Computed values

| Formula | Symmetry | Case | Theory | Remark | Result |
|---|---|---|---|---|---|
| 4H-silicon carbide | - | As–Be complex (As_Si–Be_Si), 4H polytype, charge 0, spin 1/2, on the hexagonal site of Si and the quasi-cubic site of Si, about C1 symmetry, nucleus: Si with 4 C at 1.86 to 1.90 Å, 1.86 Å from the atom with the most spin, the 3rd highest in isotropic coupling's size of 3 such | r2SCAN on HSE06 geometries | the isotropic part lacks core polarization | Fermi-contact hyperfine coupling a for silicon-29 23.9 MHz; ²⁹Si anisotropic HFCC A_aniso (A∥ = A_iso + 2A_aniso) 0.50 MHz |
| alpha-quartz SiO2 | P3221 | C on Si's site next to Ge on Si's site, in its lowest form at each charge | r2SCAN | not checked against measurements | transition level ε(+1/0) measured from the VBM 0.04 eV; pressure dependence of the (+1/0) level above E_V, d(E_T − E_V)/dP -83 meV/GPa; d[E_C − ε(+1/0)]/dP 176 meV/GPa |
| HZO | #7 | Ga–Ti complex (Ga_Hf–Ti_Hf), an ordered alloy, in its lowest form at each charge | r2SCAN | the pair may not be bound; the supercell may bias an open shell's anisotropy; not checked against measurements | algebraically smallest eigenvalue of P_ij, the elastic dipole tensor, in the -2 charge state with E_F at the valence-band edge (positive if the crystal expands) -3.0 eV; elastic dipole P_mid (intermediate eigenvalue, positive for outward expansion of the crystal), charge -2, E_F = VBM 0.5 eV; most positive principal value of the elastic dipole tensor for charge state -2, Fermi level pinned at the VBM (positive for an expansive defect) 4.4 eV |
| Ru₂Al₃ | #139 | Bi diffusing by the vacancy mechanism, starting from Bi on Ru's site and a vacancy of Ru, whose lowest pair has Bi moved to Al's site | optB86b-vdW on r2SCAN geometries | not checked against measurements; an upper bound; activation energies built on it missed their lab check | activation energy for migration within the (001) plane 3.37 eV; upper bound on the migration barrier for three-dimensional diffusion 6.97 eV; E_saddle,max (solute hops) − E_min (solute–vacancy pair) 1.92 eV |
| Os monomer on Rh(110) | - | - | r2SCAN+rVV10 | this method missed its lab check on metal adatoms; functionals disagree on its spin; the slab's magnetism may be an artefact | adatom adsorption energy E_ads (gas-phase atom as zero, negative if bound) -6.548 eV |
| amorphous ZrF4 | - | ligand transfer F* + Hhfac → hfac* + HF, which hands hfac to a top Zr atom (originally bonded to 6 F), 1.39 nm² cell | r2SCAN+rVV10 | one site of one small amorphous model; the saddle may be that of another motion | zero-point correction to the activation barrier from the adsorbed state -0.06 eV; zero-point vibrational energy correction to the TS energy, with separated reactants as the zero of energy -0.04 eV |
| gaseous CF3CH2CF3 | - | name: 1,1,1,3,3,3-hexafluoropropane | binary-encounter-Bethe (BEB) theory on G0W0 levels//ωB97X-D3(BJ) | not checked against measurements | total electron ionization cross section at 15 eV 0.0243 Å²; total electron ionization cross section at 20 eV 1.23 Å²; total electron ionization cross section at 30 eV 4.81 Å²; total electron ionization cross section at 50 eV 9.07 Å²; total electron ionization cross section at 70 eV 11.0 Å²; total electron ionization cross section at 100 eV 11.9 Å² |
| amorphous In-Zn oxide (In:Zn = 1:5) | - | O atom (bonded to 1 In and 4 Zn; 4.00 Å from the defect) at interstitial H (charge -1; as H on metal; nearest metals In at 1.8 Å, Zn at 1.8 Å, Zn at 2.8 Å, Zn at 2.9 Å and Zn at 3.0 Å) | LAK on r2SCAN geometries | such values missed their lab check; a learned potential made the glass; usually not the lowest form at this charge; the sign means little, as η is near 1 | electric quadrupole coupling constant C_Q of the O-17 nucleus -1.46 MHz |
| pristine (111) facet of Ni | - | ordered monolayer of the amine C6H7N (R-NH2 → RNH2*, R = phenyl), 3.21 molecules per nm², 1 per cell | optB88-vdW on rev-vdW-DF2 geometries | not checked against measurements; noisy by about 0.05 eV | φ (uncoated substrate) 5.38 eV |
| Ti diffusion along the Σ7 (21-30)[0001] symmetric tilt grain boundary in hcp Ru | - | - | RPBE | the same calculation in r2SCAN missed its lab check | Q = E_f + E_m along [4-510] (E_f = 0 if no defect must form) 3.66 eV |
| β-gallium oxide | - | Ca–Fe complex (Ca_Ga–Fe_Ga), charge +1, spin 3/2, on the Ga site with 6 O at a mean 2.00 Å and the Ga site with 6 O at a mean 2.00 Å, about C1 symmetry, nucleus: Fe with 6 O at 1.74 to 1.96 Å, part of the defect and with the most spin | r2SCAN on HSE06 geometries | the ground state is unsure | atomic spin population (Voronoi partitioning) 2.451 electrons |
| free-standing fluorite (Fm-3m) CeO₂(100) slab with 6 cation layers | - | in-plane lattice relaxed, with areas as cut, bare | PBEsol on r2SCAN+rVV10 geometries | not checked against measurements | surface energy γ (mean of both faces) 1.48 J/m2; energy referenced to bulk c-fluorite (Fm-3m) 452.3 meV per cation; magnitude of the vacuum-level offset between the two faces 0.00 eV |
| Al-doped polar orthorhombic ZrO₂ (Pca2₁) with Al on 12.5% of cation sites and charge-compensating vacancies on 3.12% of O sites | - | (111) film at +2% biaxial strain, one quasi-random Zr28Al4O62 cell | r2SCAN | not checked against measurements; the polar phase is strongly distorted | lattice parameter a 5.281 Å; cell length b 5.066 Å; cell parameter c 5.115 Å |
| amorphous In-Zn oxide (In:Zn = 1:2) | - | O atom (bonded to 1 In and 3 Zn; 3.54 Å from the defect) at an O vacancy (charge +2; the missing O was bonded to 4 Zn; nearest metals Zn at 2.0 Å, Zn at 2.1 Å, Zn at 2.3 Å, Zn at 2.5 Å and Zn at 3.5 Å) | LAK on r2SCAN geometries | such values missed their lab check; a learned potential made the glass; includes a lasting rearrangement of the glass | electric quadrupole coupling constant C_Q of the O-17 nucleus -1.52 MHz |
| Ta–O bond cleavage in TaO(OH)₂-OTaO(OH)₂ (a cluster model of Ta₂O₅) by OH⁻ in aqueous solution | - | 6 further explicit waters, etchant at 1 mol/L, hydrolysis | ωB97M-V/SMD//B3LYP-D4 | this method missed its lab check; the metal has fewer neighbors than in many solids, so may react far more easily than its film; the metal may hold too few waters; ωB97M-V's barriers on metals are below measured ones; forms with a further bridge, which can be much lower, were left out | Gibbs free energy of activation ΔG‡ at 25 °C for the greatest climb from the reactants or any previously reached minimum 58.5 kJ mol⁻¹; log₁₀(k_TST/s⁻¹) per bond (25 °C, [etchant] = 1 M) 2.5 |
| isolated slab with 8 metal-atom layers built from bulk P42/nmc HfO₂ in the (112) orientation | - | indexed on a 3.6 × 3.6 × 5.2 Å cell, with 1 H2O taken up on each face per 36 Å² cell | one-shot HSE06 on r2SCAN+rVV10 orbitals and geometries | this method missed its lab check; it may have no barrier to the lower form; sensitive to the arrangement of H; only metastable; the k-mesh can miss a band edge | mean bulk-based ionization potential (IP) of the top and bottom surfaces 8.54 eV |